## Ho2YMn2Si3 [Cmcm]
PBE results
formation enthalpy: -0.64 eV atom⁻¹

## SnZnSi2O7 [C2]
LDA results
remark: doubtful: it includes the strain energy of another functional's geometry
formation enthalpy: -2.47 eV atom⁻¹